At the PBE level, Fe_Si^0 (site 1 of 2) in Co6Fe2MnSi3 [I4/mmm] (simulation box of 24 atoms) (remark: doubtful) shows a density of states within about 0.4 eV of the Fermi level of 0.557 states/eV per atom and a spin polarisation near the Fermi level of -20.50 %.
According to rev-vdW-DF2, Ag3AsO4 [P-43n] has a density of states within about 0.4 eV of the Fermi level of 0.090 states/eV per atom.